DFT results

Within r2SCAN meta-GGA, tetragonal InMn4Hf5 (space group #123) is found to have an average Bader volume per Hf atom of 16.1 Å^3, an average Bader volume per Mn atom of 18.3 Å^3 and an average Bader volume per In atom of 24.4 Å^3.
Within r2SCAN+rVV10, triclinic Os2La10Br15 (space group #2) is found to have an average Bader volume per La atom of 23.8 Å^3, an average Bader volume per Os atom of 36.6 Å^3 and an average Bader volume per Br atom of 41.5 Å^3.
Within r2SCAN+rVV10, RaP2 (space group P21/c) is found to have an average Bader volume per Ra atom of 31.1 Å^3 and an average Bader volume per P atom of 26.8 Å^3.
triclinic GaZnMg3 (space group #1) was studied in r2SCAN meta-GGA, where its average Bader volume per Mg atom equals 8.2 Å^3, its average Bader volume per Zn atom equals 34.4 Å^3 and its average Bader volume per Ga atom equals 37.8 Å^3.
monoclinic AgAsS2 (space group #15) was studied in r2SCAN meta-GGA, where its average Bader volume per Ag atom equals 21.7 Å^3, its average Bader volume per As atom equals 20.5 Å^3 and its average Bader volume per S atom equals 24.5 Å^3.
tetragonal AlNiTi2 (space group #123) was studied in r2SCAN meta-GGA, where its average Bader volume per Ti atom equals 11.4 Å^3, its average Bader volume per Ni atom equals 16.7 Å^3 and its average Bader volume per Al atom equals 19.3 Å^3.
tetragonal Mo2Gd2O7 (space group #88) was studied in r2SCAN+U, where its average Bader volume per Gd atom equals 14.2 Å^3, its average Bader volume per Mo atom equals 10.9 Å^3 and its average Bader volume per O atom equals 12.8 Å^3.
Within r2SCAN meta-GGA, hexagonal Al12Ag7Ca2 (space group #174) is found to have an average Bader volume per Ca atom of 14.5 Å^3, an average Bader volume per Ag atom of 29.3 Å^3 and an average Bader volume per Al atom of 12.9 Å^3.
Within r2SCAN meta-GGA, tetragonal PtRh (space group #123) is found to have an average Bader volume per Rh atom of 13.5 Å^3 and an average Bader volume per Pt atom of 15.5 Å^3.
monoclinic C15H18Br3ClO3 (space group #5) was studied in r2SCAN+rVV10, where its average Bader volume per C atom equals 8.4 Å^3, its average Bader volume per H atom equals 6.5 Å^3, its average Bader volume per O atom equals 13.1 Å^3, its average Bader volume per Br atom equals 37.1 Å^3 and its average Bader volume per Cl atom equals 29.9 Å^3.
tetragonal BiTlCs2O4 (space group #82) was studied in r2SCAN meta-GGA, where its average Bader volume per Cs atom equals 35.2 Å^3, its average Bader volume per Tl atom equals 21.8 Å^3, its average Bader volume per Bi atom equals 23.0 Å^3 and its average Bader volume per O atom equals 18.4 Å^3.
orthorhombic ZnRuCa (space group #74) was studied in r2SCAN meta-GGA, where its average Bader volume per Ca atom equals 13.2 Å^3, its average Bader volume per Ru atom equals 23.1 Å^3 and its average Bader volume per Zn atom equals 17.6 Å^3.